DFT results

With HSE06, we obtain for the neutral palladium vacancy (site 2 of 3) in Cu$_6$Pd$_6$Ca (#12) (26-atom cell) an average DOS within approximately ±0.4 eV of the Fermi level of 0.213 states/eV per atom.
Calculations on Ag$_5$Au$_5$Ba$_2$ (#47) with optB86b-vdW yield an average DOS within approximately ±0.4 eV of the Fermi level of 0.399 states/eV per atom.